First-principles data

compound; symmetry; functional; result
Cs2SnI4Br2; Imm2; r2SCAN+rVV10; V/N 41 Å3/atom
YFe4Al4Si4; #139; r2SCAN meta-GGA; "D_calc 5.06 g/cm^3; cohesive energy per atom 4.64 eV/atom; Fermi-level density of states 0.27 per eV per atom"